Simulation summary

Fe2Si2Y (space group I4/mmm), (001) biaxial strain, ε = +1%; DFT (PBEsol); V/N 15 A^3/atom